formula	functional	remark	lattice constant a [Å]	lattice constant c [Å]	measured
edgarite (FeNb3S6)	DFT (r2SCAN)	doubtful: the cell may not be fully relaxed	5.770	11.76	a = 5.76, c = 12.15 Å (single crystal, neutron diffraction)